Calculated properties

paratellurite (tellurium dioxide), Se substituting for O by HSE06 -> nearest-neighbor Se-Te distance (charge state -2) 2.48 Å, Se off-site displacement, q = -2 0.43 Å